Crystal & Space group & Functional & Result \\
\hline
Co1 Cu3 Ni1 Ru1 W2 & C2/m, no. 12 & r2SCAN & mean separation ⟨d⟩ between ruthenium and its 12 closest neighbors 2.622 Å; mean separation ⟨d⟩ between cobalt and its 12 closest neighbors 2.622 Å \\
Ir3 Ru1 W4 & Fmm2, no. 42 & r2SCAN & mean separation ⟨d⟩ between ruthenium and its 12 closest neighbors 2.765 Å \\
Hf1 Ni1 Ru5 Zn1 & Amm2, no. 38 & r2SCAN & mean separation ⟨d⟩ between ruthenium and its 12 closest neighbors 2.708 Å \\
Co5 Ru1 Ta1 Ti1 & Pmm2, no. 25 & r2SCAN & mean separation ⟨d⟩ between ruthenium and its 12 closest neighbors 2.589 Å \\
Co1 Ir4 Ru4 & Imm2, no. 44 & PBEsol & mean separation ⟨d⟩ between ruthenium and its 12 closest neighbors 2.660 Å \\